First-principles data

We ran scalar-relativistic r2SCAN on a neutral Lu atom interacting with a neutral Ta atom in vacuum (most stable electronic state found within the spin-unrestricted approach) and found that its expectation value of S² (1.5 Å apart) is 1.01, its expectation value of S² (1.6 Å apart) is 1.01, its expectation value of S² (1.8 Å apart) is 1.01, its expectation value of S² (2 Å apart) is 2.04 and its expectation value of S² (2.2 Å apart) is 2.03.
When a neutral Re atom interacting with a neutral Tl atom in vacuum (most stable electronic state found within the spin-unrestricted approach) is calculated with scalar-relativistic r2SCAN, the expectation value of S² (0.45 Å apart) is 2.01, the expectation value of S² (0.5 Å apart) is 0.00, the expectation value of S² (0.6 Å apart) is 0.00, the expectation value of S² (0.7 Å apart) is 0.00, the expectation value of S² (0.8 Å apart) is 0.00 and the expectation value of S² (0.9 Å apart) is 0.00.